| Formula | System | Method | Remark | Result |
|---|---|---|---|---|
| a-In–Ga–Zn–O with cation ratio In:Ga:Zn = 10:1:1 | Ga atom (bonded to 4 O; to 5 O without the defect; 3.51 Å from the defect) at interstitial H (charge -1; as a hydroxyl; nearest metals Zn at 2.5 Å, In at 2.6 Å, In at 2.8 Å, In at 2.9 Å and In at 3.3 Å) | LAK on r2SCAN geometries | such values missed their lab check; a learned potential made the glass; it may ionize in a larger cell; metals trap two of the electrons, and in HSE06 such forms are almost never as stable as charge +1 | ⁷¹Ga quadrupole coupling C_Q (eQV_zz/h) -16.8 MHz |
| a-In–Ga–Zn–O with cation ratio In:Ga:Zn = 1:4:1 | Ga atom (bonded to 4 O; 3.97 Å from the defect) at an O vacancy (charge +2; the missing O was bonded to 2 Ga and 1 Zn; nearest metals Zn at 2.0 Å, Ga at 2.4 Å, Ga at 3.0 Å, Zn at 3.5 Å and In at 3.6 Å) | r2SCAN | such values missed their lab check; a learned potential made the glass | ⁷¹Ga quadrupole coupling C_Q (eQV_zz/h) 23.8 MHz; EFG tensor asymmetry 0.24 |
| a-InGaO (In:Ga = 1:5) | Ga atom (bonded to 5 O; to 4 O without the defect; 2.48 Å from the defect) at interstitial H (charge -1; as a hydroxyl; nearest metals Ga at 2.4 Å, Ga at 2.5 Å, In at 2.6 Å, Ga at 3.0 Å and Ga at 3.1 Å) | LAK on r2SCAN geometries | such values missed their lab check; a learned potential made the glass; metals trap two of the electrons, and in HSE06 such forms are almost never as stable as charge +1 | ⁷¹Ga quadrupole coupling C_Q (eQV_zz/h) -16.1 MHz |
| amorphous In-Ga-Zn oxide (In:Ga:Zn = 1:3:6) | Ga atom (bonded to 4 O and 1 H; to 4 O without the defect; 1.90 Å from the defect) at an O vacancy with one H 4.0 Å away (charge -1; as H on metal; the missing O was bonded to 2 Ga and 2 Zn; the metals nearest to the vacant site are Ga at 1.3 Å, Zn at 1.8 Å, Zn at 2.0 Å, Zn at 3.1 Å and Ga at 3.6 Å) | LAK on r2SCAN geometries | such values missed their lab check; a learned potential made the glass; metals trap two of the electrons, and in HSE06 such forms are almost never as stable as charge +1; includes a lasting rearrangement of the glass | ⁷¹Ga quadrupole coupling C_Q (eQV_zz/h) 13.9 MHz |